- MnSnF6 (R-3): r²SCAN+U electrons per atom (filled shells, Mn 3d) 5.1, band centre from the valence band top (filled shells, Mn 3d) -1.51 eV, electrons per atom (filled shells, Sn 5s) 0.5, band centre from the valence band top (filled shells, Sn 5s) -8.22 eV, electrons per atom (filled shells, Sn 5p) 0.6, band centre from the valence band top (filled shells, Sn 5p) -5.77 eV
- LaCu3Se3 (P-31m): r²SCAN mean Bader basin volume (La) 21.3 Å³, mean Bader basin volume (Cu) 14.4 Å³, mean Bader basin volume (Se) 27.9 Å³
- Tl2MnCr2Te6 (C2/m): r²SCAN+rVV10 site moments (Mn) 3.90 μB, site moments (Cr) 3.17 μB
- Tl2MgGeCl6 (R-3): r²SCAN+rVV10 volume 25.7 Å³ per atom